Simulation summary

Nb2MoSe2Te4 (P3m1), S replacing Te (site 3 of 4), 1 in every 16 substituted / rVV10 (remark: doubtful: the cells may differ in a second way, such as a distortion that only some of them made, so their differences needn't come from the stated change) / near-Fermi-level density of states (DOS, window half-width ≈ 0.4 eV): 0.642 states/eV per atom
Sc6BiO12 (R-3), neutral Sc vacancy, 38-atom cell / DFT-PBEsol (remark: doubtful: this method may have relaxed the cell to another structure than the given one) / near-Fermi-level density of states (DOS, window half-width ≈ 0.4 eV): 0.660 states/eV per atom
CaCuSb (P6_3/mmc), Se replacing Sb, 1 in every 8 substituted / DFT-PBEsol / near-Fermi-level density of states (DOS, window half-width ≈ 0.4 eV): 0.347 states/eV per atom
Fe4Pt3CuNi (Cm) / DFT-r2SCAN / near-Fermi-level density of states (DOS, window half-width ≈ 0.4 eV): 0.607 states/eV per atom / near-E_F spin polarization: -53.30 % / highest spin magnetic moment among all atomic sites: 3.126 Bohr magnetons
PbTe3 (P4/nmm) / vdW-DF / near-Fermi-level density of states (DOS, window half-width ≈ 0.4 eV): 0.502 states/eV per atom
LiLa3Ti4O12 (Cm) / DFT-r2SCAN / near-Fermi-level density of states (DOS, window half-width ≈ 0.4 eV): 0.321 states/eV per atom
CoCuIn3 (P3m1) / DFT-r2SCAN / near-Fermi-level density of states (DOS, window half-width ≈ 0.4 eV): 0.408 states/eV per atom
VNbO4 (Cm) / DFT-PBEsol (remark: doubtful: the average over energy may be far from the value at the Fermi level itself, and can even change the other way) / near-Fermi-level density of states (DOS, window half-width ≈ 0.4 eV): 0.342 states/eV per atom
RhHg2 (P4/mmm), Mg substituting for Hg, 1 in 16 / DFT-PBEsol / near-Fermi-level density of states (DOS, window half-width ≈ 0.4 eV): 0.413 states/eV per atom
Pd2Au3In (Fddd), Ga replacing In, 16.7% Ga-doped / DFT-PBEsol / near-Fermi-level density of states (DOS, window half-width ≈ 0.4 eV): 0.342 states/eV per atom
Sc3S4 (I4/mmm), neutral S monovacancy (4-fold site), 35-atom simulation cell / TM / near-Fermi-level density of states (DOS, window half-width ≈ 0.4 eV): 0.419 states/eV per atom
La6In2NO (Fm-3m), Ge replacing In, 1 in every 8 substituted / DFT-r2SCAN / near-Fermi-level density of states (DOS, window half-width ≈ 0.4 eV): 0.529 states/eV per atom